formula	symmetry	case	functional	atomic volume [Å3/atom]
SrBeO2	C2/c	no spin	DFT (r2SCAN)	11.4
monoclinic RbAuI2	P2/m	-	hybrid DFT (HSE06)	51.5